cooperite (PtS), molybdenum replacing platinum (Mo_Pt), Mo doping level: 25% by PBEsol+DMFT (remark: doubtful: the cells may differ in a second way, such as a distortion that only some of them made, so their differences needn't come from the stated change) => largest lasting moment of a d shell in the paramagnet 1.025 μB, largest instantaneous moment of a d shell 2.014 μB
Cd4MgS3TeSe in Pm, #6 by PET-OMAD-S (machine-learned potential) => shear modulus (Hill average) 14.90 GPa, Young's modulus (Hill average) 40.77 GPa, highest zone-centre vibration of the computed cell 304.1 cm⁻¹, energy of mixing from MgCd4S3Se2 and MgCd4S3Te2 in the R3m structure 0.324 meV/atom, Poisson's ratio (Hill average) 0.368, longitudinal speed of sound in a polycrystal 3.853 km/s
Pb2AlTi5 (100) in I4/mcm, #140, 10.6 Å thick film by DFT (PBEsol) => work function 4.3 eV
FeCo4Ni7 in P-1 by r2SCAN+rVV10 => density of states within about 0.4 eV of the Fermi level 0.833 states/eV per atom, spin polarisation near the Fermi level -67.42 %, largest spin moment on one atom 3.080 μB
AuCr2Se4 in Fd-3m, #227 by DFT (PBEsol) => lattice constant a 10.47 Å
A15 AuTa3, arsenic replacing gold (As_Au), 1 out of 8 by TPSS (remark: doubtful: it includes the strain energy of another functional's geometry) => substitution energy -0.6 eV
HfY2P3 in I4/mmm, #139, neutral hafnium vacancy (V_Hf), 30 atoms per supercell by DFT (PBEsol) => density of states within about 0.4 eV of the Fermi level 0.180 states/eV per atom
Al6C3N2 in R-3m, #166, molybdenum replacing aluminum (Mo_Al) (next to 3 C), 1 out of 18 by GAM (remark: doubtful: the moment doesn't fit the electron count, so bands are partly filled on this k-mesh) => net spin moment of the cell 1.96 μB, largest spin moment on one atom 1.232 μB
Au2RhSc in P4/mmm, #123, hafnium replacing scandium (Hf_Sc), 1 out of 8 by DFT (PBEsol) => density of states within about 0.4 eV of the Fermi level 0.236 states/eV per atom
InPd7Sb2As2 (100) in C2/m, #12, 8.1 Å thick film by DFT (PBEsol) => surface energy 1.0 J/m²
Pt5NiP in P4/mmm by BLYP (remark: not the ground state; doubtful) => density of states within about 0.4 eV of the Fermi level 1.139 states/eV per atom
Co3Nb in R-3m, #166 by DFT (r2SCAN) => density of states within about 0.4 eV of the Fermi level 0.878 states/eV per atom, shear modulus (Hill average) 136.1 GPa, Young's modulus (Hill average) 347.5 GPa, elastic constant C11 450.0 GPa, elastic constant C12 173.2 GPa, elastic constant C13 151.2 GPa
Zn3Au2Cu16Pt3 in P1, #1, two dopants in close proximity by MACE-MPA-0 (machine-learned potential) => interaction energy of the pair (negative for attraction) 0.038 eV
W8Ru6CoNi in Cmmm by DFT (PBEsol) => energy of formation 0.0 eV per atom
ordered Sn0.125Ge0.875Te in Pm, #6, neutral tellurium on the germanium site (Te_Ge) (site 1 of 5), 32 atoms per supercell, pure elements as reference by DFT (r2SCAN) (remark: doubtful) => defect formation energy 0.6 eV
CrMo3Nb4 (110) in P4/mmm, #123, 6.7 Å thick film by DFT (PBEsol) (remark: doubtful) => density of states within about 0.2 eV of the Fermi level 1.082 states/eV per atom, spin polarisation near the Fermi level 6.82 %
YScC3N6 in Cm by OFR2 => mean electron mass 0.88 electron masses
Pd6Ag5Bi in Cmmm, (010) surface, 18.7 Å film by HSEsol (remark: doubtful: it includes the strain energy of another functional's geometry) => surface energy 1.3 J/m²
Ag6Pd2Mg (001) in C2/m, #12, 18.0 Å thick film by MACE-MPA-0 (machine-learned potential) => surface energy 0.9 J/m²
Pt8La3Ca in R3m, #160, neutral lanthanum on the platinum site (La_Pt) (site 4 of 4), 48 atoms per supercell by HSE12s => density of states within about 0.4 eV of the Fermi level 0.391 states/eV per atom
BiIrS in Pca21, #29 by SevenNet-l3i5+D3(BJ) (machine-learned potential) => volume 19 Å³ per atom
GaPOS3 in P1, #1 by DFT (PBEsol) => energy of formation -0.8 eV per atom
Mn2GeI6 in P-31m, #162, neutral copper interstitial (Cu_i), 27 atoms per supercell by DD-RSH-CAM (remark: not the ground state; doubtful: the step to a band edge, which was taken from another method's bands, may not hold here) => calculated widest gap near the Fermi level 2.358 eV, calculated gap between filled and empty levels 1.223 eV
CrRbI3 (100) in C2/m, #12, 6.8 Å thick film by DFT (r2SCAN) => net moment 0.8 μB per atom